First-principles data

We ran PBE on Nb2C (10-10) (P-3m1) (film thickness 10.9 Å) and found that its surface energy σ is 3.05 J/m2.
We ran PBEsol on the (100) surface of InGaP2 (Pmn21) (4.0 Å film) and found that its surface energy σ is 0.61 J/m2.
We ran PBE on the (11-20) surface of RhCo (P-6m2) (5.3 Å film) and found that its surface energy σ is 2.28 J/m2.
When Mn2CoAu (110) (P4/mmm) (film thickness 4.2 Å) is calculated with PBEsol (remark: not the ground state), the surface energy σ is 1.85 J/m2.
We ran EAM (force field) on NiCu2Al3 (10-10) (P-3m1) (film thickness 7.1 Å) and found that its surface energy σ is 1.24 J/m2.
We ran PW91 on ordered CdS0.5Se0.5 (11-20) (R-3m) (film thickness 6.0 Å) and found that its surface energy σ is 0.72 J/m2.
We ran SCAN on HgCdSTe (11-20) (P3m1) (film thickness 4.4 Å) (remark: doubtful: it includes the strain energy of another functional's geometry) and found that its surface energy σ is 0.14 J/m2.
We ran SevenNet-l3i5 (machine-learned potential) on α-quartz SiO2 (0001) (P3121) (film thickness 7.3 Å) and found that its surface energy σ is 2.19 J/m2. In the lab, SiO2 (quartz, P3121) shows a mean surface energy of 0.78 J/m² (powder).
When In2AlSb3 (100) (I-4m2) (film thickness 6.9 Å) is calculated with r2SCAN, the surface energy σ is 0.53 J/m2.
When TiTaC2 (11-20) (R-3m) (film thickness 9.3 Å) is calculated with r2SCAN, the surface energy σ is 3.80 J/m2.
We ran PBEsol on KI (001) (Fm-3m) (film thickness 10.5 Å) and found that its surface energy σ is 0.10 J/m2. When the (001) surface of KI (Fm-3m) is measured, the surface energy is 0.139 J/m² ((001) face, extrapolated to 0 K, cleavage or contact angle).
We ran PBE on D022 NbAl3 (100) (film thickness 3.8 Å) (remark: doubtful: it includes the strain energy of another functional's geometry) and found that its surface energy σ is 2.10 J/m2.